First-principles data

aminated (001) surface of monoclinic HfO₂ with 3.8 bridging NH₂ and 3.8 bridging OH groups per nm², surface Hf atom (bonded to 5 O and N, and to O of the adsorbate; 1.3 Å below the adsorbate-free surface's top heavy atom) beside intact adsorbed acetic acid, adsorbate coverage of 0.95 per nm² / PBEsol ΔSCF on r2SCAN+rVV10 geometries (remark: its lab check passed, but had no case like this; the surface is metastable, as it has a lower form; its calibration, in a metal, may not carry over; at best metastable, as a reacted form is lower; a bond of the surface opens; less sure for a transition metal in a compound) / Hf 4f7/2 XPS binding energy referred to the vacuum level of the surface before adsorption and calibrated to a single measured peak: 20.33 eV
α-cristobalite SiO2(101) with 4.9 single silanols per nm², Hf atom (in Br3Hf; bonded to 3 Br, and to 2 O of the surface) of the adsorbed product of the step O-H* + HfBr4 → O-HfBr3* + HBr, coverage 0.61 per nm² / PBEsol ΔSCF on r2SCAN+rVV10 geometries (remark: its lab check passed, but had no case like this; its calibration, in a metal, may not carry over; the product may have lower forms; less sure for a transition metal in a compound) / Hf 4f7/2 XPS binding energy referred to the vacuum level of the surface before adsorption and calibrated to a single measured peak: 22.68 eV
clean Rh(111), Hf atom (in C6H18HfN3; bonded to 3 N, and to 3 Rh of the surface) of the adsorbed product of the step Hf(NMe2)4 → Hf(NMe2)3* + NMe2*, adsorbate coverage of 1.01 per nm² / RPBE ΔSCF on r2SCAN+rVV10 geometries (remark: its lab check passed, but had no case like this; its calibration, in a metal, may not carry over; the product may have lower forms; less sure for a transition metal in a compound) / Hf 4f7/2 BE (vs. E_F, one-point calibration to experiment): 14.88 eV
Si(100)-(2×1) slab with one OH at the same end of every dimer in a row and one H at the opposite end, Hf atom (bonded to 4 O, and to O of the surface) of intact adsorbed Hf(OMe)4, adsorbate coverage of 0.85 per nm² / PBEsol ΔSCF on r2SCAN+rVV10 geometries (remark: its lab check passed, but had no case like this; its calibration, in a metal, may not carry over; less sure for a transition metal in a compound) / Hf 4f7/2 XPS binding energy referred to the vacuum level of the surface before adsorption and calibrated to a single measured peak: 20.63 eV
clean (101̄0) surface of wurtzite ZnO, Hf atom (in C4H12HfN2; bonded to 2 N, and to 3 O of the surface) of the adsorbed product of the step Hf(NMe2)3* → Hf(NMe2)2* + NMe2* (earlier: Hf(NMe2)4 dissociates at its bond to NMe2), adsorbate coverage of 0.75 per nm² / HSE06 ΔSCF on r2SCAN+rVV10 geometries (remark: its lab check passed, but had no case like this; its calibration, in a metal, may not carry over; the product may have lower forms; less sure for a transition metal in a compound) / Hf 4f7/2 XPS binding energy referred to the vacuum level of the surface before adsorption and calibrated to a single measured peak: 21.58 eV
clean GaN(101̄0) surface, Hf atom (in C6H18HfN3; bonded to 3 N, and to 2 N of the surface) of the adsorbed product of the step Hf(NMe2)4 → Hf(NMe2)3* + NMe2*, adsorbate coverage of 1.01 per nm² / HSE06 ΔSCF on r2SCAN+rVV10 geometries (remark: its lab check passed, but had no case like this; its calibration, in a metal, may not carry over; the product may have lower forms; less sure for a transition metal in a compound) / Hf 4f7/2 XPS binding energy referred to the vacuum level of the surface before adsorption and calibrated to a single measured peak: 21.27 eV
hydroxylated β-Ga2O3(010), with 5.8 terminal OH and 5.8 bridging OH per nm², Hf atom (in Cl3Hf; bonded to 3 Cl, and to 3 O of the surface) of the adsorbed product of the step O-H* + HfCl4 → O-HfCl3* + HCl, coverage 0.73 per nm² / PBEsol ΔSCF on r2SCAN+rVV10 geometries (remark: its lab check passed, but had no case like this; its calibration, in a metal, may not carry over; the product may have lower forms; less sure for a transition metal in a compound) / Hf 4f7/2 XPS binding energy referred to the vacuum level of the surface before adsorption and calibrated to a single measured peak: 21.90 eV
clean W(110), Hf atom (bonded to 4 F, and to W of the surface) of intact adsorbed HfF4, adsorbate coverage of 0.88 per nm² / PBEsol ΔSCF on r2SCAN+rVV10 geometries (remark: its lab check passed, but had no case like this; its calibration, in a metal, may not carry over; less sure for a transition metal in a compound) / Hf 4f7/2 BE (vs. E_F, one-point calibration to experiment): 15.52 eV